Computed values

Q: What does DFT (r2SCAN) give for ordered Sr0.5Ca0.5O (#141)?
A: The formation energy is -3.07 eV per atom.

Task: estimate the DFT-PBEsol result for ordered In0.5Al0.5Se (#9) (remark: doubtful: it relaxed to a cell whose proportions differ from the given one's by over 8%).
Answer: formation energy -0.60 eV per atom

Task: estimate the BLYP result for Ba2In6BiSb (#38) (remark: doubtful: it includes the strain energy of another functional's geometry).
Answer: formation energy -0.32 eV per atom

Task: estimate the DFT (LDA) result for Pb4SnTe5 (#166) (remark: doubtful: it includes the strain energy of another functional's geometry).
Answer: formation energy -0.33 eV per atom

Task: estimate the SCAN result for CaRu2As2 (#139) (remark: doubtful: it includes the strain energy of another functional's geometry).
Answer: formation energy -0.77 eV per atom

Q: What does DFT (r2SCAN) give for AgSn5 (#65)?
A: The formation energy is 0.24 eV per atom.

Task: estimate the DFT-PBEsol result for ordered SrSe0.25Te0.75 (#65).
Answer: formation energy -1.81 eV per atom

Q: What does DFT (r2SCAN) give for Sr2RuZnO6 (#87)?
A: The formation energy is -2.07 eV per atom.

Q: What does optB88-vdW give for K4H4TeSSe2 (#8)?
A: The formation energy is -0.75 eV per atom.

Q: What does DFT-PBEsol give for CuAg (P-6m2)?
A: The formation energy is 0.14 eV per atom.

Q: What does optB88-vdW give for In4PAs2Sb (#82) (remark: doubtful: it includes the strain energy of another functional's geometry)?
A: The formation energy is -0.16 eV per atom.

Q: What does mBEEF give for Ti3C2Ge (P63/mmc) (remark: doubtful: it includes the strain energy of another functional's geometry)?
A: The formation energy is -0.93 eV per atom.

Q: What does DFT (r2SCAN) give for Ga4Al2BP7 (R3m)?
A: The formation energy is -0.46 eV per atom.

Task: estimate the SevenNet-0 (machine-learned potential) result for CuAl4Si (I41/amd).
Answer: formation energy -0.09 eV per atom

Q: What does DFT (r2SCAN) give for B2NP (#156)?
A: The formation energy is -0.32 eV per atom.

Task: estimate the DFT-PBEsol result for RuIr3 (I4/mmm).
Answer: formation energy -0.03 eV per atom

Task: estimate the DFT-PBEsol result for Cu2Ag2Zn (#139).
Answer: formation energy 0.00 eV per atom

When YPd (phase not stated) is measured, the formation enthalpy is -190 kJ/mol (298 K, high temperature calorimetry).
Task: estimate the r2SCAN+SOC result for YPd (#63).
Answer: formation energy -0.94 eV per atom

Task: estimate the hybrid DFT (HSE06) result for layered perovskite K2SrTa2O7 (remark: doubtful: it includes the strain energy of another functional's geometry).
Answer: formation energy -2.86 eV per atom

Task: estimate the MACE-MPA-0 (machine-learned potential) result for CdSnTe2 (#166).
Answer: formation energy -0.33 eV per atom

Q: What does SCAN give for Au2HgSiS2Se2 (#5) (remark: doubtful: it includes the strain energy of another functional's geometry)?
A: The formation energy is -0.27 eV per atom.

Q: What does DFT-PBEsol give for ordered Na0.8K0.2H (#166)?
A: The formation energy is -0.20 eV per atom.

Q: What does DFT (r2SCAN) give for Hf2InS (#160)?
A: The formation energy is -0.83 eV per atom.

Task: estimate the DFT (LDA) result for CsKAuBi (#40).
Answer: formation energy -0.44 eV per atom